Q: What does MACE-MPA-0+D3(BJ) (machine-learned potential) give for the point defect V_Se (q = 0) (site 1 of 2) in TiSn3S6Se2 [P3m1, no. 156] (supercell size: 36 atoms, reference: pure elements)?
A: The defect formation energy is 1.37 eV.

Q: What does DFT (PBEsol) give for the point defect Al_Ru (q = 0) in LaRuPd2Al4 [R-3m, no. 166] (supercell size: 32 atoms, reference: pure elements)?
A: The defect formation energy is 1.71 eV.

Q: What does r2SCAN+SOC give for the point defect V_Zr (q = 0) in Zr4NiCu [P4/mcc, no. 124] (supercell size: 24 atoms, reference: pure elements) (remark: doubtful: it includes the strain energy of another functional's geometry)?
A: The defect formation energy is 2.49 eV.

Q: What does r2SCAN meta-GGA give for the point defect V_Ca (q = 0) in Ca2NH [Fd-3m, no. 227] (supercell size: 32 atoms, reference: pure elements)?
A: The defect formation energy is 4.90 eV.

Task: estimate the DFT-LDA result for the point defect v_V (q = 0) in V2CS [R-3m, no. 166] (supercell size: 28 atoms, reference: pure elements) (remark: doubtful: it includes the strain energy of another functional's geometry).
Answer: defect formation energy 2.67 eV

Task: estimate the HSE06 hybrid DFT result for the point defect Rh_Nb (q = 0) in TaNbMoRh [F-43m, no. 216] (supercell size: 32 atoms, reference: pure elements) (remark: doubtful: it includes the strain energy of another functional's geometry).
Answer: defect formation energy -0.25 eV

Task: estimate the r2SCAN meta-GGA result for the point defect V_In (q = 0) (site 2 of 5) in Ca3YIn12 [P4/mmm, no. 123] (supercell size: 32 atoms, reference: pure elements).
Answer: defect formation energy 0.96 eV

Q: What does DFT (PBEsol) give for the point defect Sn_Pt (q = 0) (site 2 of 4) in Zr2Pt9Sn [P4/mmm, no. 123] (supercell size: 24 atoms, reference: pure elements)?
A: The defect formation energy is 2.42 eV.

Task: estimate the r2SCAN meta-GGA result for a neutral Y-on-Ca antisite in CaY2Al9 [R-3m] (48-atom cell, from the pure elements).
Answer: defect formation energy -0.43 eV

Q: What does r2SCAN meta-GGA give for a neutral Cu interstitial in GaBAs2 [Fmm2] (32-atom cell, from the pure elements)?
A: The defect formation energy is 2.64 eV.

Task: estimate the MACE-MPA-0 (machine-learned potential) result for the point defect Ne_i (q = 0) in Ag2ZnSnS2Te2 [Fmm2, no. 42] (supercell size: 32 atoms, reference: pure elements).
Answer: defect formation energy 0.27 eV

Q: What does r2SCAN meta-GGA give for the point defect V_Y (q = 0) (site 1 of 3) in Y5Hf3N8 [R-3m, no. 166] (supercell size: 32 atoms, reference: pure elements)?
A: The defect formation energy is 4.61 eV.

Task: estimate the DFT (PBEsol) result for a neutral Co vacancy (site 1 of 2) in Fe5Co3 [P4/mmm] (32-atom cell, Fe-rich).
Answer: defect formation energy 1.83 eV

Task: estimate the DFT (PBEsol) result for a neutral Ni vacancy (site 2 of 3) in PtNi6AgAl8 [Cmmm] (32-atom cell, from the pure elements).
Answer: defect formation energy 1.13 eV

Q: What does r2SCAN meta-GGA give for a neutral Se vacancy in Cu2GeSeTe2 [Cmc21] (36-atom cell, from the pure elements)?
A: The defect formation energy is 1.52 eV.

Task: estimate the revTPSS result for the point defect Si_Mn (q = 0) in MnAlSi [Pnma, no. 62] (supercell size: 24 atoms, reference: pure elements) (remark: doubtful: it includes the strain energy of another functional's geometry).
Answer: defect formation energy 4.35 eV